Formula & Symmetry & Method & Width of the hyperbolic frequency range [eV] & Average imaginary part of the interband relative permittivity (800–2500 nm) \\
\hline
Hf5RuRh4 & P4/mmm & DFT-r2SCAN & 0.00 & 21 \\